bare Cu(111) versus methylated amorphous SiO2 (a model of SiOCH), with 2.8 Si-CH3 and 1.4 OH per nm², initial uptake of bis(cyclopentadienyl)cobalt after the inhibitor aniline (100 Pa; a layer with a one-molecule gap in each cell wherever it stays), precursor at 10 Pa; transition-state theory on rev-vdW-DF2//r2SCAN+rVV10 (no better than guessing on published processes) (remark: this method missed its lab check on sticking probabilities; first steps on ideal surfaces, not a film's selectivity; one patch of a glass that a learned potential made; the slab may have a lower form; this approach missed its lab check on selectivity; uptake on Cu(111) is rough; uptake on SiOCH is rough); log10 of the uptake rate on Cu(111) over that on SiOCH (150 °C) 10.5; log10 of the uptake rate on Cu(111) over that on SiOCH (250 °C) 7.4; log10 of the uptake rate on Cu(111) over that on SiOCH (350 °C) 5.4